DFT results

Cd2SeTe (space group R3m)
functional: LDA
remark: doubtful: the gap is so narrow that the bands may be crossed or inverted
computed smallest direct gap: 0.103 eV

beryllium sulfide BeS2 (space group Cccm), +3% (001) biaxial strain
functional: GGA-PBEsol
lattice parameter a: 5.550 Å
cell length b: 7.711 Å
c: 5.992 Å
theoretical density: 1.895 g/cm^3
average nearest-neighbor distance: 2.104 Å
minimum distance from S to its nearest neighbors: 2.104 Å

indium aluminum oxide InAlO3 (space group P63/mmc), keeping the InGaO3 lattice
functional: MACE-MPA-0 (machine-learned potential)
lowest zone-centre optic mode frequency (negative when imaginary): 86.33 cm⁻¹

MoTe4Br, free-standing 2D crystal, uniaxially strained in-plane by -1%, normal to a shortest lattice vector
functional: r²SCAN
lowest zone-centre optic mode frequency (negative when imaginary): 18.31 cm⁻¹

Sn2GeSi5 (space group Cmm2)
functional: PET-OMat-S (machine-learned potential)
lowest zone-centre optic mode frequency (negative when imaginary): 63.33 cm⁻¹

C5Si7 (space group P3m1), at p = 3 GPa
functional: GFN1-xTB (tight binding)
mean atomic volume: 13 Å³/atom

GeSi11 (space group P3m1)
functional: GGA-PBE
CBM effective mass: 0.28 m_e

calcium titanium tin oxide Ca2TiSnO6 (space group Fm-3m)
functional: GGA-PBEsol
lowest zone-centre optic mode frequency (negative when imaginary): -226.1 cm⁻¹
relative permittivity ε_r (electronic contribution, averaged over directions): 4.915
isotropically averaged refractive index n(λ → ∞): 2.217
birefringence Δn (n_e − n_o): 0.000

2H-SnS2 (space group P-3m1), +0.5% biaxial strain in the (0001) plane
functional: HSE06@PBE
computed band-gap energy: 2.0 eV
measured: unstrained SnS2 (P-3m1): band gap 2.28 eV (single crystal, 300 K, indirect, XPS and IPES)

intermetallic SrZrBi2 (space group R-3m)
functional: GGA-PBE
formation energy: -0.6 eV/atom

yttrium oxide Y2O3 (space group R-3c), at p = 2 GPa
functional: GGA-PBEsol
lattice parameter a: 5.736 Å
c: 14.82 Å
theoretical density: 5.327 g/cm^3
average nearest-neighbor distance: 2.214 Å
mean Y-site bond distance (CN = 6): 2.270 Å
measured: Y2O3 (cubic, Ia-3) at ambient pressure: density 5.03 g/cm³ (X-ray density)

SnSi5C6 (space group P3m1), ε_[0001] = +4.5%, uniaxial
functional: GGA-PBEsol
avg. transverse strain ε_T: -0.413 %